Relaxed structures from a DFT study of Sb on Al's site at the 1/2⟨110⟩ 60° dislocation in Al (Fm-3m)

They can include metastable forms and reference structures, such as a clean host or a free molecule. Learned potentials proposed many of the starting structures, and made any amorphous part.

The defect in the dipole's cell (Al629Sb), relaxed in PBEsol with the first 423 atoms held:
630
Lattice="43.3893 0 -0.7098 1.2841 27.7781 0.7352 0 0 8.5178" pbc="T T T"
Al 25.912 0.876 -0.267
Al 20.826 1.059 -0.305
Al 42.283 10.453 -0.291
Al 39.009 12.646 -0.262
Al 30.989 0.85 -0.162
Al 27.617 3.15 -0.191
Al 22.583 3.271 -0.233
Al 24.313 5.518 -0.17
Al 40.767 8.048 -0.192
Al 37.442 10.248 -0.186
Al 36.067 0.99 -0.058
Al 32.639 3.179 -0.118
Al 37.671 3.33 -0.068
Al 29.294 5.449 -0.14
Al 34.268 5.519 -0.109
Al 39.254 5.678 -0.104
Al 35.867 7.873 -0.133
Al 41.154 1.187 -0.003
Al 42.734 3.523 -0.03
Al 2.209 8.272 0.344
Al 3.698 10.674 0.251
Al 0.896 5.864 0.652
Al 35.736 26.431 0.666
Al 2.873 1.386 0.794
Al 4.491 3.717 0.83
Al 39.265 24.295 0.781
Al 44.328 24.488 0.819
Al 40.845 26.63 0.753
Al 41.233 19.77 0.943
Al 42.745 22.14 0.854
Al 8.019 1.49 0.991
Al 42.991 15.171 1.014
Al 39.718 17.365 1.043
Al 23.372 0.953 1.127
Al 18.273 1.177 1.109
Al 13.153 1.408 1.09
Al 9.747 3.768 1.118
Al 6.125 5.994 1.135
Al 41.42 12.756 1.096
Al 28.449 0.841 1.194
Al 25.104 3.194 1.203
Al 20.053 3.373 1.179
Al 14.944 3.61 1.175
Al 21.814 5.596 1.242
Al 43.195 8.152 1.166
Al 39.868 10.345 1.187
Al 33.527 0.907 1.316
Al 30.129 3.143 1.265
Al 35.153 3.246 1.332
Al 26.805 5.466 1.262
Al 31.78 5.468 1.298
Al 36.758 5.592 1.316
Al 16.768 5.804 1.251
Al 41.759 5.77 1.322
Al 11.492 6.012 1.274
Al 18.676 8.045 1.302
Al 38.322 7.954 1.264
Al 13.914 8.303 1.338
Al 38.609 1.086 1.392
Al 40.196 3.424 1.367
Al 9.278 8.399 1.398
Al 15.6 10.571 1.396
Al 10.841 10.766 1.463
Al 12.485 13.056 1.479
Al 14.131 15.335 1.505
Al 9.285 15.421 1.545
Al 15.8 17.611 1.541
Al 2.543 26.828 1.519
Al 4.59 8.361 1.597
Al 6.091 10.733 1.584
Al 7.673 13.087 1.55
Al 4.438 15.35 1.617
Al 1.169 17.57 1.647
Al 6.042 17.709 1.586
Al 10.927 17.733 1.557
Al 2.744 19.945 1.594
Al 12.593 20.028 1.586
Al 7.667 20.05 1.58
Al 4.342 22.299 1.57
Al 14.298 22.302 1.631
Al 9.317 22.37 1.6
Al 5.97 24.639 1.578
Al 7.621 26.969 1.622
Al 2.851 12.971 1.67
Al 16.026 24.549 1.694
Al 10.992 24.67 1.651
Al 12.698 26.944 1.728
Al 1.298 10.569 1.763
Al 17.784 26.762 1.766
Al 1.9 3.621 2.147
Al 38.295 26.529 2.14
Al 0.314 1.288 2.159
Al 3.465 5.945 2.217
Al 36.709 24.197 2.152
Al 41.802 24.394 2.223
Al 43.389 26.731 2.198
Al 5.437 1.463 2.298
Al 43.678 19.864 2.326
Al 40.24 22.048 2.268
Al 7.12 3.751 2.441
Al 43.83 12.869 2.449
Al 42.132 17.473 2.403
Al 20.826 1.059 2.534
Al 15.714 1.298 2.523
Al 10.59 1.477 2.476
Al 42.283 10.453 2.548
Al 40.58 15.061 2.495
Al 25.912 0.876 2.572
Al 27.617 3.15 2.649
Al 22.583 3.271 2.606
Al 17.508 3.488 2.596
Al 12.357 3.721 2.583
Al 40.767 8.048 2.648
Al 39.009 12.646 2.577
Al 30.989 0.85 2.677
Al 32.639 3.179 2.722
Al 29.294 5.449 2.7
Al 24.312 5.518 2.669
Al 34.268 5.519 2.73
Al 19.304 5.694 2.663
Al 39.254 5.678 2.736
Al 14.176 5.92 2.684
Al 8.78 6.023 2.666
Al 35.867 7.873 2.706
Al 16.274 8.166 2.736
Al 37.442 10.248 2.653
Al 36.067 0.99 2.781
Al 41.154 1.187 2.837
Al 37.671 3.33 2.771
Al 42.734 3.523 2.809
Al 11.592 8.408 2.785
Al 17.988 10.436 2.791
Al 13.221 10.698 2.846
Al 6.946 8.365 2.88
Al 8.466 10.761 2.934
Al 14.886 12.964 2.875
Al 10.078 13.096 2.929
Al 16.541 15.235 2.907
Al 11.711 15.399 2.942
Al 5.264 13.044 3.023
Al 6.861 15.402 2.995
Al 3.602 17.651 3.031
Al 8.484 17.739 2.988
Al 13.367 17.689 2.969
Al 5.204 20.01 3.003
Al 15.051 19.967 3.008
Al 10.131 20.057 3.002
Al 1.852 22.226 2.984
Al 6.83 22.35 3.002
Al 11.806 22.353 3.037
Al 3.457 24.572 2.968
Al 8.481 24.676 3.034
Al 5.082 26.911 2.983
Al 3.698 10.674 3.091
Al 2.017 15.271 3.087
Al 16.796 22.224 3.058
Al 18.557 24.448 3.121
Al 13.506 24.626 3.097
Al 10.161 26.978 3.105
Al 2.209 8.272 3.184
Al 20.337 26.644 3.191
Al 15.237 26.868 3.173
Al 0.896 5.864 3.491
Al 35.736 26.431 3.505
Al 2.873 1.386 3.633
Al 39.265 24.295 3.62
Al 40.845 26.63 3.592
Al 4.491 3.717 3.669
Al 42.745 22.14 3.694
Al 44.328 24.488 3.658
Al 8.019 1.49 3.83
Al 41.233 19.77 3.782
Al 18.273 1.177 3.948
Al 13.153 1.408 3.929
Al 41.42 12.756 3.935
Al 42.991 15.171 3.853
Al 39.718 17.365 3.882
Al 28.449 0.841 4.033
Al 23.372 0.953 3.966
Al 25.104 3.194 4.042
Al 20.053 3.373 4.018
Al 14.944 3.61 4.014
Al 9.747 3.768 3.958
Al 6.125 5.994 3.974
Al 43.195 8.152 4.005
Al 39.868 10.345 4.027
Al 30.129 3.143 4.105
Al 26.805 5.466 4.102
Al 31.78 5.468 4.137
Al 21.814 5.596 4.082
Al 16.768 5.804 4.09
Al 11.492 6.012 4.114
Al 18.676 8.045 4.142
Al 38.322 7.954 4.104
Al 33.527 0.907 4.155
Al 38.609 1.086 4.231
Al 35.153 3.246 4.171
Al 40.196 3.424 4.206
Al 36.758 5.592 4.155
Al 41.759 5.77 4.161
Al 13.914 8.303 4.177
Al 9.278 8.399 4.238
Al 15.6 10.571 4.235
Al 10.841 10.766 4.302
Al 12.485 13.056 4.318
Al 14.131 15.335 4.344
Al 4.59 8.361 4.436
Al 6.091 10.733 4.423
Al 7.673 13.087 4.389
Al 9.285 15.421 4.384
Al 15.8 17.611 4.38
Al 6.042 17.709 4.425
Al 10.927 17.733 4.397
Al 2.744 19.945 4.433
Al 12.593 20.028 4.425
Al 7.667 20.05 4.419
Al 4.342 22.299 4.409
Al 9.317 22.37 4.44
Al 5.97 24.639 4.417
Al 2.543 26.828 4.358
Al 2.851 12.971 4.509
Al 4.438 15.35 4.456
Al 1.169 17.57 4.487
Al 14.298 22.302 4.47
Al 16.026 24.549 4.533
Al 10.992 24.67 4.49
Al 7.621 26.969 4.461
Al 1.298 10.569 4.602
Al 17.784 26.762 4.605
Al 12.698 26.944 4.567
Al 0.314 1.288 4.998
Al 1.9 3.621 4.986
Al 36.709 24.197 4.991
Al 38.295 26.529 4.98
Al 43.389 26.731 5.037
Al 5.437 1.463 5.137
Al 3.465 5.945 5.056
Al 40.24 22.048 5.107
Al 41.802 24.394 5.062
Al 42.132 17.473 5.243
Al 43.678 19.864 5.165
Al 10.59 1.477 5.316
Al 7.12 3.751 5.281
Al 43.83 12.869 5.289
Al 40.58 15.061 5.334
Al 25.912 0.876 5.411
Al 20.826 1.059 5.374
Al 15.714 1.298 5.362
Al 22.583 3.271 5.445
Al 17.508 3.488 5.436
Al 12.357 3.721 5.422
Al 42.283 10.453 5.387
Al 39.009 12.646 5.417
Al 30.989 0.85 5.516
Al 27.617 3.15 5.488
Al 29.294 5.449 5.539
Al 24.312 5.518 5.508
Al 19.304 5.694 5.502
Al 14.176 5.92 5.523
Al 8.78 6.023 5.506
Al 35.867 7.873 5.545
Al 40.767 8.048 5.487
Al 37.442 10.248 5.493
Al 36.067 0.99 5.62
Al 32.639 3.179 5.561
Al 37.671 3.33 5.61
Al 42.734 3.523 5.648
Al 34.268 5.519 5.57
Al 39.254 5.678 5.575
Al 16.274 8.166 5.576
Al 11.592 8.408 5.624
Al 17.988 10.436 5.63
Al 41.154 1.187 5.676
Al 6.946 8.365 5.72
Al 13.221 10.698 5.685
Al 14.886 12.964 5.714
Al 16.541 15.235 5.746
Al 8.466 10.761 5.773
Al 10.078 13.096 5.768
Al 6.861 15.402 5.835
Al 11.711 15.399 5.781
Al 8.484 17.739 5.827
Al 13.367 17.689 5.809
Al 5.204 20.01 5.842
Al 15.051 19.967 5.847
Al 10.131 20.057 5.841
Al 1.852 22.226 5.823
Al 6.83 22.35 5.841
Al 3.457 24.572 5.807
Al 5.082 26.911 5.823
Al 3.698 10.674 5.93
Al 5.264 13.044 5.863
Al 2.017 15.271 5.926
Al 3.602 17.651 5.871
Al 16.796 22.224 5.897
Al 11.806 22.353 5.877
Al 13.506 24.626 5.936
Al 8.481 24.676 5.873
Al 10.161 26.978 5.945
Al 2.209 8.272 6.023
Al 18.557 24.448 5.96
Al 20.337 26.644 6.031
Al 15.237 26.868 6.012
Al 0.896 5.864 6.33
Al 35.736 26.431 6.344
Al 40.845 26.63 6.432
Al 2.873 1.386 6.472
Al 4.491 3.717 6.508
Al 42.745 22.14 6.533
Al 39.265 24.295 6.459
Al 44.328 24.488 6.497
Al 41.233 19.77 6.622
Al 8.019 1.49 6.669
Al 42.991 15.171 6.692
Al 39.718 17.365 6.722
Al 23.372 0.953 6.806
Al 18.273 1.177 6.787
Al 13.153 1.408 6.769
Al 9.747 3.768 6.797
Al 6.125 5.994 6.814
Al 43.195 8.152 6.845
Al 41.42 12.756 6.775
Al 28.449 0.841 6.873
Al 30.129 3.143 6.944
Al 25.104 3.194 6.882
Al 20.053 3.373 6.858
Al 14.944 3.61 6.853
Al 26.805 5.466 6.941
Al 21.814 5.596 6.921
Al 16.768 5.804 6.929
Al 38.322 7.954 6.943
Al 39.868 10.345 6.866
Al 33.527 0.907 6.995
Al 35.153 3.246 7.01
Al 40.196 3.424 7.046
Al 31.78 5.468 6.976
Al 36.758 5.592 6.995
Al 41.759 5.77 7
Al 11.493 6.012 6.953
Al 18.676 8.045 6.981
Al 13.914 8.303 7.016
Al 38.609 1.086 7.071
Al 9.278 8.399 7.077
Al 15.6 10.571 7.074
Al 10.841 10.766 7.142
Al 7.673 13.087 7.228
Al 12.485 13.056 7.157
Al 14.131 15.335 7.183
Al 9.285 15.421 7.223
Al 15.8 17.611 7.219
Al 10.927 17.733 7.236
Al 4.342 22.299 7.248
Al 2.543 26.828 7.197
Al 4.59 8.361 7.275
Al 6.091 10.733 7.262
Al 2.851 12.971 7.348
Al 4.438 15.35 7.295
Al 1.169 17.57 7.326
Al 6.042 17.709 7.265
Al 2.744 19.945 7.273
Al 12.593 20.028 7.264
Al 7.667 20.05 7.258
Al 14.298 22.302 7.31
Al 9.317 22.37 7.279
Al 5.97 24.639 7.256
Al 10.992 24.67 7.33
Al 7.621 26.969 7.301
Al 1.298 10.569 7.442
Al 16.026 24.549 7.372
Al 17.784 26.762 7.445
Al 12.698 26.944 7.406
Al 0.314 1.288 7.838
Al 1.9 3.621 7.826
Al 36.709 24.197 7.831
Al 38.295 26.529 7.819
Al 3.465 5.945 7.895
Al 40.24 22.048 7.947
Al 41.802 24.394 7.901
Al 43.389 26.731 7.876
Al 5.437 1.463 7.977
Al 43.678 19.864 8.005
Al 7.12 3.751 8.12
Al 43.83 12.869 8.128
Al 42.132 17.473 8.082
Al 15.714 1.298 8.202
Al 10.59 1.477 8.155
Al 40.58 15.061 8.174
Al 17.508 3.488 8.275
Al 12.357 3.721 8.262
Al 19.304 5.694 8.341
Al 8.78 6.023 8.345
Al 14.176 5.92 8.362
Al 16.274 8.166 8.415
Al 11.592 8.408 8.464
Al 17.988 10.436 8.47
Al 13.221 10.698 8.524
Al 6.946 8.365 8.559
Al 8.466 10.761 8.613
Al 14.886 12.964 8.553
Al 10.078 13.096 8.607
Al 16.541 15.235 8.586
Al 11.711 15.399 8.621
Al 13.367 17.689 8.648
Al 3.457 24.572 8.647
Al 5.264 13.044 8.702
Al 6.861 15.402 8.674
Al 3.602 17.651 8.71
Al 8.484 17.739 8.667
Al 5.204 20.01 8.681
Al 15.051 19.967 8.687
Al 10.131 20.057 8.68
Al 1.852 22.226 8.663
Al 16.796 22.224 8.737
Al 6.83 22.35 8.681
Al 11.806 22.353 8.716
Al 8.481 24.676 8.713
Al 5.082 26.911 8.662
Al 2.017 15.271 8.766
Al 18.557 24.448 8.8
Al 13.506 24.626 8.776
Al 10.161 26.978 8.784
Al 20.337 26.644 8.87
Al 15.237 26.868 8.852
Al 34.174 12.468 -0.158
Al 26.016 7.786 -0.126
Al 30.946 7.764 -0.12
Al 21.107 7.935 -0.125
Al 27.684 10.07 -0.099
Al 32.571 10.107 -0.127
Al 22.804 10.195 -0.082
Al 29.328 12.37 -0.09
Al 30.923 14.744 -0.092
Al 24.463 12.452 -0.047
Al 26.083 14.677 -0.024
Al 24.682 19.486 0.128
Al 29.331 19.557 0.091
Al 27.179 21.866 0.2
Al 32.503 21.832 0.336
Al 23.673 24.204 0.291
Al 28.892 24.084 0.356
Al 25.455 26.419 0.372
Al 30.605 26.34 0.476
Al 34.126 24.104 0.63
Al 37.716 21.955 0.808
Al 38.173 14.948 1.141
Al 36.405 19.548 1.118
Al 36.595 12.546 1.212
Al 34.925 17.144 1.206
Al 23.557 7.848 1.292
Al 28.481 7.757 1.298
Al 33.408 7.807 1.297
Al 25.239 10.116 1.33
Al 30.132 10.066 1.308
Al 35.01 10.166 1.267
Al 31.749 12.416 1.3
Al 33.347 14.776 1.271
Al 20.389 10.309 1.353
Al 26.896 12.387 1.357
Al 22.063 12.575 1.394
Al 17.277 12.838 1.433
Al 28.549 14.638 1.401
Al 23.711 14.843 1.426
Al 30.212 17.077 1.402
Al 31.671 19.464 1.433
Al 18.934 15.108 1.468
Al 25.312 17.129 1.516
Al 20.604 17.381 1.511
Al 26.979 19.517 1.571
Al 22.323 19.649 1.566
Al 17.497 19.883 1.587
Al 24.467 21.89 1.617
Al 19.309 22.129 1.639
Al 29.865 21.835 1.666
Al 26.256 24.119 1.723
Al 21.106 24.331 1.705
Al 28.024 26.352 1.828
Al 22.895 26.522 1.778
Al 31.515 24.083 1.87
Al 33.181 26.362 2.004
Al 35.148 21.876 2.079
Al 38.807 19.666 2.425
Al 37.318 17.249 2.537
Al 35.764 14.845 2.627
Al 26.017 7.786 2.714
Al 30.947 7.763 2.719
Al 21.108 7.938 2.713
Al 27.683 10.072 2.742
Al 32.574 10.105 2.711
Al 34.177 12.465 2.679
Al 30.95 14.725 2.749
Al 32.556 17.087 2.72
Al 34.027 19.463 2.71
Al 22.809 10.205 2.759
Al 29.334 12.365 2.759
Al 24.48 12.482 2.793
Al 19.667 12.702 2.832
Al 26.13 14.77 2.812
Al 21.321 14.969 2.868
Al 27.755 17.076 2.895
Al 22.969 17.241 2.919
Al 18.21 17.506 2.947
Al 29.32 19.428 2.909
Al 24.658 19.515 2.987
Al 19.922 19.777 2.999
Al 27.152 21.861 3.049
Al 21.85 22.017 3.05
Al 23.67 24.209 3.127
Al 32.491 21.826 3.176
Al 28.886 24.078 3.198
Al 25.453 26.421 3.21
Al 30.603 26.338 3.316
Al 34.123 24.103 3.47
Al 37.716 21.954 3.647
Al 38.172 14.948 3.981
Al 34.935 17.145 4.047
Al 36.407 19.547 3.958
Al 23.558 7.85 4.131
Al 28.481 7.755 4.136
Al 33.408 7.807 4.136
Al 30.134 10.059 4.149
Al 35.01 10.166 4.107
Al 31.76 12.406 4.139
Al 36.595 12.546 4.052
Al 33.361 14.768 4.112
Al 25.242 10.126 4.168
Al 20.39 10.31 4.191
Al 26.899 12.417 4.192
Al 22.067 12.578 4.231
Al 28.541 14.712 4.197
Al 30.164 17.054 4.189
Al 17.276 12.837 4.272
Al 23.723 14.85 4.263
Al 18.932 15.107 4.307
Al 25.363 17.129 4.305
Al 31.655 19.457 4.271
Al 20.594 17.381 4.351
Al 26.996 19.455 4.377
Al 22.307 19.654 4.408
Al 17.497 19.882 4.427
Al 29.838 21.803 4.489
Al 24.447 21.908 4.462
Al 19.309 22.128 4.479
Al 21.105 24.332 4.545
Al 26.251 24.126 4.559
Al 22.896 26.521 4.618
Al 31.5 24.073 4.709
Al 28.022 26.356 4.667
Al 33.177 26.358 4.842
Al 35.15 21.872 4.918
Al 38.808 19.665 5.265
Al 37.321 17.248 5.379
Al 34.178 12.466 5.523
Al 35.765 14.845 5.47
Al 32.551 17.085 5.538
Al 34.021 19.46 5.546
Al 26.016 7.787 5.551
Al 30.947 7.763 5.559
Al 21.108 7.937 5.553
Al 27.683 10.074 5.576
Al 32.573 10.105 5.553
Al 22.809 10.204 5.596
Al 29.332 12.368 5.58
Al 24.479 12.482 5.631
Al 30.953 14.719 5.57
Al 27.775 17.057 5.611
Al 19.667 12.701 5.669
Al 26.129 14.767 5.661
Al 21.319 14.968 5.704
Al 22.965 17.238 5.737
Al 18.21 17.506 5.789
Al 29.317 19.425 5.769
Al 24.661 19.51 5.8
Al 19.921 19.777 5.842
Al 27.156 21.875 5.862
Al 21.851 22.016 5.893
Al 32.501 21.829 6.01
Al 28.881 24.086 6.031
Al 23.67 24.207 5.972
Al 25.454 26.419 6.051
Al 30.602 26.339 6.154
Al 34.127 24.103 6.308
Al 37.716 21.954 6.486
Al 38.173 14.948 6.821
Al 36.405 19.547 6.796
Al 35.01 10.167 6.947
Al 36.595 12.546 6.892
Al 34.924 17.144 6.887
Al 23.557 7.848 6.97
Al 28.481 7.758 6.975
Al 33.408 7.807 6.976
Al 25.239 10.118 7.004
Al 30.132 10.068 6.987
Al 20.388 10.309 7.03
Al 26.896 12.39 7.028
Al 31.75 12.416 6.982
Al 28.553 14.643 6.996
Al 33.347 14.775 6.955
Al 30.212 17.056 6.976
Al 22.062 12.573 7.068
Al 17.276 12.838 7.111
Al 23.706 14.84 7.101
Al 18.934 15.108 7.146
Al 25.308 17.115 7.09
Al 31.659 19.466 7.111
Al 20.604 17.381 7.192
Al 26.982 19.536 7.183
Al 22.322 19.647 7.248
Al 17.496 19.883 7.267
Al 24.469 21.89 7.302
Al 29.877 21.852 7.309
Al 19.309 22.129 7.319
Al 26.254 24.121 7.402
Al 21.105 24.331 7.385
Al 28.023 26.353 7.507
Al 22.895 26.521 7.458
Al 31.521 24.087 7.55
Al 33.185 26.364 7.681
Al 35.152 21.874 7.758
Al 38.807 19.666 8.104
Al 37.318 17.249 8.216
Al 35.761 14.846 8.308
Al 32.532 17.094 8.39
Al 34.023 19.46 8.385
Al 19.667 12.701 8.509
Al 21.32 14.969 8.545
Sb 27.761 17.055 8.511
Al 22.982 17.231 8.587
Al 18.212 17.507 8.627
Al 19.926 19.777 8.68
Al 21.854 22.015 8.73
